Formula & Symmetry & Functional & Formation enthalpy [eV/atom] \\
\hline
trigonal Co₂Y₄Ca & P3̄m1 & r2SCAN meta-GGA & -0.02 \\
monoclinic MgAgF₅ & C2/c & r2SCAN meta-GGA & -2.20 \\
KAcNb2O6 & P4/mmm & r2SCAN meta-GGA & -3.01 \\
rhombohedral AuTlI₂ & R3̄m & r2SCAN+rVV10 & -0.28 \\
tetragonal IrSc₂Li & P4/mmm & DFT (PBEsol) & -0.46 \\
rhombohedral PtSr₂ & R3̄m & r2SCAN+rVV10 & -0.62 \\
BaTiS3 & Cmc21 & r2SCAN meta-GGA & -1.95 \\
tetragonal Au₂V₃LiH₄ & P4/mmm & DFT (PBEsol) & -0.25 \\